DFT results

## Hf$_{5}$ZrN$_{5}$ (C2/m)
DFT (r2SCAN) results
shear modulus of elasticity: 141 GPa
modulus of elasticity in tension: 356 GPa

## CuBe$_{2}$P$_{2}$N$_{5}$ (Cmc2$_{1}$)
DD-r2SCANH with spin-orbit coupling results
calculated E$_{gap}$: 5.07 eV

## MnCoC (P2$_{1}$/c), (11$\bar{1}$) slab
DFT (r2SCAN) results
vacuum work function: 4.11 eV

## Sr$_{2}$Mg$_{12}$Mn$_{4}$Rh$_{9}$Pd$_{8}$ (P$\bar{3}$m1), (0001) slab
r2SCAN+rVV10 results
vacuum work function: 2.65 eV

## Ba$_{7}$Ca$_{8}$Cu(O$_{2}$)$_{16}$ (P1)
PBE0 results
ρ: 4.31 g/cc
E$_{hull}$ (compound itself excluded from the hull): 89 meV/atom

## InAlP2 (Pmc21)
hybrid DFT (HSE06) results
p-type Fermi surface complexity factor calculated with the HSE06 hybrid functional: 1.3
smallest eigenvalue of the HSE06 hole effective mass tensor: 0.28 m0
HSE06-calculated hole mass m$_{h}$ along the highest-mass direction: 1.17 m0
min[E$_{VB1}$(k) − E$_{VB2}$(k)] for the top two valence bands near the VBM (HSE06): 0.07 eV
assured hole complexity factor calculated with the HSE06 hybrid functional: 1.3
assured HSE06 hole DOS effective mass: 0.67 m0

## CsSc$_{4}$B$_{6}$O$_{2}$ (R$\bar{3}$m)
r2SCAN+rVV10 results
magnetization M: 0.00 Bohr magnetons per atom

## Al34(NH)4(NH2)N31 (Cm)
DFT (r2SCAN) results
heat of formation: -1.47 eV/atom

## rocksalt rubidium fluoride (Fm$\bar{3}$m)
DFT (r2SCAN) results
ε$_{∞}$ (r2SCAN): 2.06
experiment: electronic permittivity = 1.93 (NaCl structure, 290 K)

## Cu$_{2}$CdSnTe$_{3}$S (Cm)
r2SCAN+rVV10 results
magnetization M: 0.00 Bohr magnetons per atom

## TiTaW$_{2}$ (Fm$\bar{3}$m), (331) slab
DFT (r2SCAN) results
surface energy per unit area: 3.01 J/m²

## Na$_{9}$Al$_{7}$O$_{14}$ (P$\bar{3}$m1)
DFT (r2SCAN) results
volume per atom: 10.4 Å³ per atom

## Be$_{2}$OS (I$\bar{4}$2d)
DFT (r2SCAN) results
bulk modulus B$_{0}$: 143 GPa

## PdAg$_{4}$Au$_{7}$ (P2/m)
DFT (r2SCAN) results
bulk modulus B$_{0}$: 137 GPa

## BaSr$_{3}$Ti$_{4}$O$_{12}$ (Im$\bar{3}$m), (112) slab
r2SCAN+rVV10 results
surface energy per unit area: 1.43 J/m²

## aluminium sulfide (Cc), point defect $\mathrm{Cl_{S}}$
the study of a defect in HSE06 (with r2SCAN's lattice and size correction) results
dopant donor level below the CBM (HSE06): 1.27 eV
acceptor transition level of the defect above the valence band maximum (HSE06): 2.72 eV
HSE06 energy separation between the deepest defect level and the nearest band edge: 1.27 eV

## Mg$_{3}$Rh$_{2}$Cu$_{2}$CdSb$_{4}$ (P$\bar{4}$m2)
r2SCAN+rVV10 results
volume per atom: 19.8 Å³ per atom

## wurtzite InN (P63mc)
the study of doping limits (r2SCAN+rVV10, against HSE06's band edges) results
p-type doping limit relative to the valence band maximum: 0.03 eV
upper limit of the Fermi level under n-type doping, measured down from the CBM: -2.91 eV

## tungsten disilicide (Cccm), (011) slab
DFT (r2SCAN) results
surface energy per unit area: 2.12 J/m²

## Na$_{2}$MgSn (P6$_{3}$/mmc)
DFT (r2SCAN) results
bulk modulus B$_{0}$: 26 GPa

## SrGaSbO (P6$_{3}$mc)
r2SCAN+rVV10 results
bulk modulus B$_{0}$: 56 GPa

## Hf$_{5}$ZrS$_{8}$ (Cm), (11$\bar{1}$) slab, slab: large
BEEF-vdW, on RPBE's structures results
ΔE$_{ads}$ of H* (DFT, BEEF-vdW): -0.16 eV

## Cd$_{2}$SF$_{2}$ (P4$_{2}$/nmc)
DFT (r2SCAN) results
ε$_{∞}$ (r2SCAN): 3.98

## Ba3Ca3CuSb2 (P-62m), (11-21) surface
DFT (r2SCAN) results
surface energy per unit area: 0.54 J/m²

## yttrium oxytungstate (P2$_{1}$2$_{1}$2$_{1}$), (120) slab
HSE06, as a correction to r2SCAN+rVV10 results
remark: about 0.3 eV less on a face of like energy
IP (HSE06): 7.84 eV
E$_{vac}$ − E$_{C}$ (HSE06): 2.83 eV

## Zr2O3Se (P4/nmm)
r2SCAN+rVV10 results
heat of formation: -3.21 eV/atom

## scandium aluminate perovskite
r2SCAN0 results
magnetization M: 0.00 Bohr magnetons per atom

## La$_{5}$ON$_{4}$ (I4/m), (100) slab
DFT (PBEsol) results
vacuum work function: 1.75 eV

## CsGe2SiP3 (C2/m)
r2SCAN+rVV10 results
volume per atom: 25.2 Å³ per atom

## OsBeSi (P3$_{1}$12)
DFT (r2SCAN) results
volume per atom: 11.3 Å³ per atom

## Ti$_{2}$Co$_{2}$SnTe (I$\bar{4}$2d)
DFT (r2SCAN) results
shear modulus of elasticity: 80 GPa
modulus of elasticity in tension: 204 GPa

## Ge$_{2}$NbOF$_{7}$ (Pc), (010) slab
r2SCAN+rVV10 results
ionization potential: 7.91 eV